## Zr3Si (space group P4_2/n), (211)-oriented surface
r2SCAN+rVV10 results
vacuum work function: 4.05 eV

## MgAg2Cd2 (space group C2/m), (201)-oriented surface
r²SCAN results
vacuum work function: 4.09 eV

## Lu3Cu3Ga8 (space group Immm), (012)-oriented surface
r²SCAN results
vacuum work function: 3.94 eV

## MgCu3 (space group Pmmn), (021)-oriented surface
r²SCAN results
vacuum work function: 4.26 eV

## ThTe (thorium monotelluride) (space group Pm-3m), (210)-oriented surface
r2SCAN+rVV10 results
vacuum work function: 3.42 eV

## LiNi3Ga4 (space group R-3m), (0001)-oriented surface, treated as non-magnetic
r²SCAN results
vacuum work function: 3.30 eV

## Dy2Ta3Ge4 (space group P21/c), (011) surface
r²SCAN results
vacuum work function: 3.62 eV

## Mg5Au4Ge (space group C2/m), (101)-oriented surface
r²SCAN results
vacuum work function: 4.02 eV